DFT results

Crystal, Symmetry, Functional, Remark, Result
ScInGaAlN4, Pm, DFT-PBE, -, highest zone-centre vibration of the computed cell 666.3 cm⁻¹; energy of mixing from In2GaAlN4 and Sc2GaAlN4 in the Pm structure 5.192 meV/atom
SnHfGe3SiN8, No. 6, PET-MAD-S 1.6 (machine-learned potential), -, highest zone-centre vibration of the computed cell 941.8 cm⁻¹; energy of mixing from Sn2Ge3SiN8 and Hf2Ge3SiN8 in the Pm structure 1.690 meV/atom
cubic strontium hafnate, No. 221, DFT-PBE, -, highest zone-centre vibration of the computed cell 845.0 cm⁻¹
Li4S3O, No. 156, DFT-PBEsol, -, highest zone-centre vibration of the computed cell 655.3 cm⁻¹; hole mass (harmonic mean over directions) 1.001 m_e
MgO, Fm-3m, MACE-MPA-0 (machine-learned potential), -, highest zone-centre vibration of the computed cell 502.9 cm⁻¹
Ga4SbP3, P-43m, PET-MAD-S 1.6 (machine-learned potential), -, highest zone-centre vibration of the computed cell 337.6 cm⁻¹; energy of mixing from GaSb and GaP in the F-43m structure 66.12 meV/atom
CdAlInTe4, I-4, DFT-PBE, -, highest zone-centre vibration of the computed cell 306.8 cm⁻¹; energy of mixing from CdIn2Te4 and CdAl2Te4 in the I-4 structure -1.796 meV/atom; hole mass (harmonic mean over directions) 0.270 m_e; shear modulus (Hill average) 14.11 GPa; Young's modulus (Hill average) 35.10 GPa; elastic constant C11 34.44 GPa
AuAg3, No. 164, EAM (force field), -, highest zone-centre vibration of the computed cell 161.9 cm⁻¹; energy of mixing from Au and Ag in the P63/mmc structure -7.001 meV/atom
rhombohedral sodium niobate, No. 161, DFT-PBEsol, -, highest zone-centre vibration of the computed cell 904.5 cm⁻¹
cesium hexafluorogermanate (Cs2GeF6), No. 225, SevenNet-0 (machine-learned potential), -, highest zone-centre vibration of the computed cell 539.3 cm⁻¹
SrPbZrTiO6, I-4, DFT-r2SCAN, -, highest zone-centre vibration of the computed cell 807.9 cm⁻¹
GeHf2SnO8, No. 115, MACE-MPA-0 (machine-learned potential), -, highest zone-centre vibration of the computed cell 900.4 cm⁻¹
LiSbSe2, No. 11, DFT-PBE, -, highest zone-centre vibration of the computed cell 218.6 cm⁻¹
OsCa2H6, No. 225, PW91, -, highest zone-centre vibration of the computed cell 1928 cm⁻¹
ZnCdSnO4, Pmc21, MACE-MPA-0 (machine-learned potential), -, highest zone-centre vibration of the computed cell 619.3 cm⁻¹
InAlN2, No. 115, DFT-r2SCAN, -, highest zone-centre vibration of the computed cell 663.2 cm⁻¹; energy of mixing from AlN and InN in the F-43m structure 64.17 meV/atom
B2 cesium chloride, -, DFT (LDA), -, highest zone-centre vibration of the computed cell 131.4 cm⁻¹
rock-salt magnesium selenide, -, AM05, -, highest zone-centre vibration of the computed cell 236.2 cm⁻¹
In2PN, No. 115, PET-OMAD-S (machine-learned potential), -, highest zone-centre vibration of the computed cell 470.6 cm⁻¹; energy of mixing from InP and InN in the F-43m structure 131.9 meV/atom
TeSe, No. 3, PET-OMAD-S+D3(BJ) (machine-learned potential), doubtful: it relaxed to a cell whose proportions differ from the given one's by over 8%, highest zone-centre vibration of the computed cell 182.6 cm⁻¹; energy of mixing from Te and Se in the P3121 structure 14.70 meV/atom
MgAl3, P63/mmc, MEAM (force field), -, highest zone-centre vibration of the computed cell 301.9 cm⁻¹; energy of mixing from Mg and Al in the P63/mmc structure -12.12 meV/atom
InAgRbCsBr6, No. 216, DFT-PBE, -, highest zone-centre vibration of the computed cell 158.5 cm⁻¹
cubic perovskite strontium stannate, -, PET-MAD-S 1.6 (machine-learned potential), -, highest zone-centre vibration of the computed cell 819.1 cm⁻¹
Si7Ge, No. 8, Tersoff (force field), -, highest zone-centre vibration of the computed cell 527.6 cm⁻¹; energy of mixing from Ge and Si in the P63/mmc structure 3.539 meV/atom